Computed values

| Crystal | Space group | System | Theory | Remark | Result | measured |
|---|---|---|---|---|---|---|
| MgZn5S3Se3 | P3m1 | -1.2% biaxial strain in the (0001) plane | r²SCAN | - | εs 8 | - |
| intermetallic TiRhAg | C2/c, monoclinic | - | HSE06 | - | minimum optical phonon frequency ω_min at the Γ point (imaginary modes negative) 69.18 cm⁻¹ | - |
| intermetallic PtPdAgIn | Pmmm, orthorhombic | - | RPA@r2SCAN | - | heat of formation -0.4 eV per atom | - |
| thallium arsenic selenide | R3m, rhombohedral | under 0.5 GPa | HSE06 | without LO-TO splitting | highest-frequency Γ mode without LO–TO splitting 250 cm⁻¹ | - |
| titanium nickel platinum germanide (Ti4Ni3PtGe4) | P-43m, cubic | - | PBEsol | - | calculated band gap 0.3 eV | - |
| Ga2Al2N3P | P3m1 | - | PBEsol | - | ΘD (elastic) 598.9 K | - |
| rubidium copper selenide (RbCu3Se2) | P-3m1, trigonal | - | PBEsol | - | hole effective mass mh* harmonically averaged over directions 0.537 m₀; arithmetic mean of the Voigt and Reuss shear moduli 10.51 GPa; isotropic Young's modulus in the Voigt–Reuss–Hill (VRH) scheme 26.54 GPa; single-crystal elastic constant C11 42.15 GPa; single-crystal elastic constant C12 12.77 GPa | - |
| ordered In0.4Ga0.6P0.8Sb0.2 | Cm, monoclinic | - | HSE06 | - | calculated band gap 1.3 eV | - |
| ordered GaTe0.25Se0.25S0.5 | Cm, monoclinic | (100) biaxial strain, ε = +1% | MS1 | - | calculated band gap 1.1 eV | - |
| CdZnTe2 | Pmc21 | - | r²SCAN | - | εs 10 | - |
| hexagonal cadmium(II) selenide | - | +1.6% (11-20) biaxial strain, out-of-plane dimension fixed | B3PW91 | - | calculated band gap 1.5 eV | unstrained CdSe (hexagonal, P63mc): band gap = 1.7 eV |
| molybdenum | Im-3m, cubic | -3% uniaxial deformation along [001] | r²SCAN | - | density 10.34 g/cc; ⟨dNN⟩ 2.716 angstrom; smallest first-neighbour distance of molybdenum 2.716 angstrom; maximum distance from Mo to its first-shell neighbors 2.716 angstrom; average lateral strain 0.786 % | unstrained Mo (Im-3m): density = 10 g/cm³ (rounded to integer) |
| Na2BaSrSb2 | P-4m2 | - | N12 | - | conduction-band effective mass 0.18 m₀ | - |
| intermetallic Mo2Ag2Cu | I4mm, tetragonal | +2.4% uniaxial deformation along [001] | HISS | - | density of states N(E) averaged over approximately EF ± 0.2 eV 0.573 states/eV per atom; ΔE vs. the undeformed cell 2.621 meV per atom; σ (uniaxial, tension positive) 0.583 GPa | - |
| Mg6 Se1 Te5 | R3, rhombohedral | +3% (10-10) biaxial strain, out-of-plane dimension fixed | PET-OMat-S (machine-learned potential) | without LO-TO splitting | highest-frequency Γ mode without LO–TO splitting 247 cm⁻¹ | - |
| indium bismuth sulfide (InBiS3) | Pnma, orthorhombic | - | MACE-MPA-0 (machine-learned potential) | - | volume 25 Å3/atom | - |
| Mo3 S5 Se1 | R3, rhombohedral | - | GFN1-xTB (tight binding) | doubtful: it relaxed to a cell whose proportions differ from the given one's by over 8%; without LO-TO splitting | highest-frequency Γ mode without LO–TO splitting 376 cm⁻¹ | - |
| intermetallic Hf4RhIn | P4/mmm, tetragonal | - | PET-OMAD-S (machine-learned potential) | - | heat of formation -0.4 eV per atom | - |
| intermetallic Pt7Au | Fm-3m, cubic | - | PBEsol | without LO-TO splitting | highest-frequency Γ mode without LO–TO splitting 200 cm⁻¹ | - |
| calcium thioaluminate | P-42m, tetragonal | - | PBEsol | - | heat of formation -1.3 eV per atom | - |
| CaZn2P | Cm | on the lattice of CaAu2P | PBEsol | - | ⟨dNN⟩ 2.557 angstrom; mean bond length between the Zn site and its 2 nearest neighbours 2.413 angstrom | - |
| potassium copper silver carbide (K3CuAg2C6) | C2/m, monoclinic | - | PET-MAD-S 1.6+D3(BJ) (machine-learned potential) | - | arithmetic mean of the Voigt and Reuss shear moduli 16.46 GPa; isotropic Young's modulus in the Voigt–Reuss–Hill (VRH) scheme 42.54 GPa; Γ-point frequency of the computational cell's topmost phonon branch 2002 cm⁻¹; mixing enthalpy with respect to P4/mmm KCuC2 and P4/mmm KAgC2 1.877 meV per atom; Poisson's ratio (Hill) 0.292; polycrystalline P-wave velocity 4.432 km/s | - |
| Ti3HfAl8 | P3m1 | - | PBEsol | without LO-TO splitting | highest-frequency Γ mode without LO–TO splitting 542 cm⁻¹ | - |
| ordered Zn0.5Hg0.5Se0.5Te0.5 | P3m1, trigonal | (001) biaxial strain, ε = -1.5% | B1WC | - | calculated Eg (direct) 0.407 eV | - |